Q: What does HSE give for Pt on Si's site in Si2CN4 in Aea2 (with the pure elements as reservoirs) (remark: a hybrid suits this metal reservoir poorly; not checked against measurements)?
A: The midgap formation energy is 7.22 eV, the thermodynamically stable charge state at E_F = E_VBM + E_g/2 is -1 e, the charge-state +1 formation energy (E_F at the VB maximum) is 7.32 eV, the charge-state 0 formation energy (E_F at the VB maximum) is 7.94 eV, the charge-state -1 formation energy (E_F at the VB maximum) is 10.11 eV and the charge-state -2 formation energy (E_F at the VB maximum) is 13.61 eV.

Task: estimate the rev-vdW-DF2 with HSE06 band edges result for a potassium dopant on a titanium site in cubic strontium titanium oxide in Pm-3m, #221 (with the pure elements as reservoirs) (remark: not converged with the cell's size; not checked against measurements).
Answer: midgap formation energy 10.42 eV and thermodynamically stable charge state at E_F = E_VBM + E_g/2 -3 e

Task: estimate the r2SCAN with HSE06 band edges result for a sodium dopant on a silicon site in zirconium orthosilicate (ZrSiO4) in I4_1/amd, #141 (with the pure elements as reservoirs) (remark: not converged with the cell's size; an unsure finite-size correction; not checked against measurements).
Answer: midgap formation energy 8.78 eV and thermodynamically stable charge state at E_F = E_VBM + E_g/2 -3 e

Task: estimate the HSE result for a calcium dopant on an aluminum site in ordered In0.25Al0.75P in P-43m, #215 (an ordered alloy, with the pure elements as reservoirs) (remark: not checked against measurements).
Answer: midgap formation energy 0.79 eV, thermodynamically stable charge state at E_F = E_VBM + E_g/2 -1 e and charge-state -1 formation energy (E_F at the VB maximum) 2.00 eV

Task: estimate the HSE result for Pb on Mg's site in MgZnSe2 in P-4m2 (an ordered alloy, with the pure elements as reservoirs) (remark: not checked against measurements).
Answer: midgap formation energy 2.91 eV, thermodynamically stable charge state at E_F = E_VBM + E_g/2 0.00 e, charge-state +2 formation energy (E_F at the VB maximum) 0.97 eV, charge-state +1 formation energy (E_F at the VB maximum) 1.68 eV and charge-state 0 formation energy (E_F at the VB maximum) 2.91 eV

Q: What does r2SCAN+rVV10 with HSE06 band edges give for interstitial Ag in Ge4Se3S in P-1 (an ordered alloy, with the pure elements as reservoirs) (remark: a lower state may be missing; not checked against measurements)?
A: The midgap formation energy is 1.22 eV and the thermodynamically stable charge state at E_F = E_VBM + E_g/2 is 1 e.

Task: estimate the rev-vdW-DF2 with HSE06 band edges result for Co on B's site in Al7BN8 in Cm (an ordered alloy, with the pure elements as reservoirs) (remark: not checked against measurements).
Answer: midgap formation energy 2.17 eV and thermodynamically stable charge state at E_F = E_VBM + E_g/2 -1 e

Task: estimate the r2SCAN+rVV10 with HSE06 band edges result for Ca on Ge's site in cristobalite-like GeSe2 in I-42d (with the pure elements as reservoirs) (remark: not converged with the cell's size; not checked against measurements).
Answer: midgap formation energy -1.43 eV and thermodynamically stable charge state at E_F = E_VBM + E_g/2 -2 e

Task: estimate the HSE result for a bromine dopant on a sulfur site in ordered ZnSe0.25S0.75 in P-43m, #215 (an ordered alloy, with the pure elements as reservoirs) (remark: not checked against measurements).
Answer: midgap formation energy 0.51 eV, thermodynamically stable charge state at E_F = E_VBM + E_g/2 1 e and charge-state +1 formation energy (E_F at the VB maximum) -1.01 eV

Task: estimate the r2SCAN+rVV10 with HSE06 band edges result for H on As's site in Al4Sb3As in P-43m (an ordered alloy, with the pure elements as reservoirs) (remark: not checked against measurements).
Answer: midgap formation energy 3.79 eV and thermodynamically stable charge state at E_F = E_VBM + E_g/2 0.00 e

Task: estimate the rev-vdW-DF2 with HSE06 band edges result for a chromium dopant on a bismuth site in rhombohedral bismuth triselenide (with the pure elements as reservoirs) (remark: not checked against measurements).
Answer: midgap formation energy 0.08 eV and thermodynamically stable charge state at E_F = E_VBM + E_g/2 0.00 e

Q: What does HSE give for a tantalum dopant on an aluminum site in ordered Ga0.5Al0.5Sb in P-4m2, #115 (an ordered alloy, with the pure elements as reservoirs) (remark: a hybrid suits this metal reservoir poorly; not checked against measurements)?
A: The midgap formation energy is 2.90 eV, the thermodynamically stable charge state at E_F = E_VBM + E_g/2 is 0.00 e, the charge-state +1 formation energy (E_F at the VB maximum) is 2.69 eV and the charge-state 0 formation energy (E_F at the VB maximum) is 2.90 eV.